crystal; case; functional; remark; entropy of reaction at 298 K and 1 bar [J/(mol K)]; reaction zero-point energy change ΔE_ZPE [kJ/mol]
gas-phase protolysis CoCp(CO)2 + HCl → CoCl(CO)2 + CpH; -; ωB97X-D3(BJ); -; 61.5; 0.1
gas-phase reaction HfCpCl3 + cyclo[OSiH2OSiH2OSiH2OSiH2] → Hf(OSiH2OSiH2OSiH2OSiH2(cyclo[CHCHCHCHCH]))Cl3; "second reactant: a molecular model of a siloxane ring of four Si; surface modeled: silica"; ωB97X-D3(BJ); the new group bends back onto the metal, which a surface may not allow; -188.9; 0.1
the gas-phase protolysis TaF5 + (CH3)3CNH2 → Ta((CH3)3CNH)F4 + HF; -; ωB97X-D3(BJ); -; -23.2; -8.4
the gas-phase reaction MoO2Br2 + cyclo[NHSiH2NHSiH2] → MoO2(NHSiH2NHSiH2Br)Br; "second reactant: a molecular model of a silazane ring of two Si; surface modeled: silicon nitride"; ωB97X-D3(BJ); "the new group bends back onto the metal, which a surface may not allow; a structure keeps a stray imaginary mode"; -167.1; 7.8
gas-phase ligand exchange between MoBr4 and SiH2Cl2 to form MoBr3Cl and SiH2BrCl; -; ωB97X-D3(BJ); -; 21.0; -0.2
gas-phase reaction HfCpCl3 + SiH(OSiH3)3 → HfHCpCl2 + SiCl(OSiH3)3; "second reactant: a molecular model of a hydride; surface modeled: silica"; ωB97X-D3(BJ); -; 15.9; -5.7
the gas-phase insertion ScCl3 + SiF2 → Sc(SiClF2)Cl2; -; ωB97X-D3(BJ); the bond is only partly broken in the product; -155.1; 6.0
gas-phase protolysis MoO2Cl2 + CH3CH(CH3)OH → MoO2(CH3CH(CH3)O)Cl + HCl; -; ωB97X-D3(BJ); -; -29.5; -10.3
gas-phase ligand exchange between Ga(C2H5)3 and Al(CH3)3 to form Ga(C2H5)2(CH3) and Al(C2H5)(CH3)2; -; ωB97X-D3(BJ); -; 27.7; 0.6
oxidative addition reaction Mo(CO)5 + SiH2Cl2 → MoH(SiHCl2)(CO)5 in the gas phase; -; ωB97X-D3(BJ); the bond is only partly broken in the product; -165.6; 3.9
gas-phase silylation Rh(C2H4)2(acac) + Si2H6 → Rh(C2H4)2(SiH3) + SiH3OC(CH3)(CHC(CH3)(O)); acac: acetylacetonate; ωB97X-D3(BJ); -; 36.9; -0.2
oxidative addition reaction Ru(C6H6) + SiH4 → RuH(C6H6)(SiH3) in the gas phase; -; ωB97X-D3(BJ) (ωB97X-V for some structures); -; -134.5; 9.2
SiHI2 + HCl abstraction channel of the gas-phase Cl + SiH2I2 reaction; -; ωB97X-D3(BJ); -; 30.9; -6.3
gas-phase reaction HfCpCl3 + Si(OH)2(OSiH3)2 → Hf(OSi(OH)(OSiH3)2)Cl3 + CpH; "second reactant: a molecular model of a geminal silanol; surface modeled: silica"; ωB97X-D3(BJ); the new group bends back onto the metal, which a surface may not allow; -25.3; -1.6
oxidative addition reaction PtCl2(CO)2 + H2O → PtH(OH)Cl2(CO)2 in the gas phase; -; ωB97X-D3(BJ); -; -133.5; 3.1
homogeneous gas-phase silylation step GeCl4 + SiH2Cl2 → GeCl3SiHCl2 + HCl; -; ωB97X-D3(BJ); -; 0.3; -5.6
the gas-phase ligand exchange In(CH3)3 + AlI3 → In(CH3)2I + Al(CH3)I2; -; ωB97X-D3(BJ); -; 13.8; 2.3
gas-phase ligand exchange between Rh(CH2CHCH2)(CO)2 and AlH3 to form RhH(CO)2 and AlH2(CH2CHCH2); -; ωB97X-D3(BJ); -; 47.8; 1.0
protolysis reaction Zn(C2H5)2(g) + HN(CH3)2(g) → Zn(N(CH3)2)(C2H5)(g) + C2H6(g); -; ωB97X-D3(BJ); -; -11.1; -2.0
homogeneous gas-phase silylation step WF6 + Si2H6 → W(SiH3)F5 + SiH3F; -; ωB97X-D3(BJ); -; 31.7; 2.3
homogeneous gas reaction MoO2F2 + H2O → MoO(OH)2F2 (addition route); -; ωB97X-D3(BJ); -; -137.7; 7.3
the gas-phase abstraction Co(tmeda)Cl2 + SiH3 → Co(tmeda)Cl + SiH3Cl; tmeda: tetramethylethylenediamine; ωB97X-D3(BJ); -; 12.9; 5.9
the gas-phase protolysis NbF5 + (CH3)3CNH2 → Nb((CH3)3CNH)F4 + HF; -; ωB97X-D3(BJ); -; -18.8; -9.0
gas-phase reaction Ru(EtCp)(dmpd) + C6H5OH → Ru(OC6H5)(EtCp) + Hdmpd; "second reactant: a molecular model of a phenolic hydroxyl; surface modeled: an oxidised carbon mask, or a resist; Hdmpd: 2,4-dimethyl-1,3-pentadiene, dmpd: 2,4-dimethylpentadienyl"; ωB97X-D3(BJ); the new group bends back onto the metal, which a surface may not allow; 39.6; -8.0